Calculated properties

When the reaction [O]* + Mo(CO)6 → [O]Mo(CO)5* + CO at a full inhibitor layer of CF3COOH (bound by CF3COOH → C2OF3* + O* + ½ H2; 3.4 per nm²) on bare W(110) slab (lateral cell area: 1.48 nm²) is calculated with r2SCAN+rVV10 (remark: not checked against measurements), the reaction energy (from the separated reactants to the adsorbed products) is 0.05 eV and the reaction energy (from the separated reactants to the separated products) is 0.97 eV.